Computed values

## LaTi$_{x}$Y$_{1-x}$O$_{3}$ (x = 0.375) in Pnma, substitutionally disordered alloy
r2SCAN+U results
mixing energy per atom (ΔE$_{mix}$): 25.9 meV/atom
regular-solution interaction parameter: 0.553 eV per shared site
volumetric mass density: 6.05 g/cm^3
departure of the cell volume from Vegard's law (positive if larger): 0.4 %

## O9 Se2 V2 in P2$_{1}$/c, $\mathrm{Cl_{O}}$ defect, site multiplicity 4, Wyckoff letter e, coordinates 0.06 0.54 0.84
r2SCAN+rVV10 with HSE06 band edges results
remark: further charges may be stable
number of singly occupied orbitals in the +1 charge state: 0.00
number of singly occupied orbitals in the 0 charge state: 1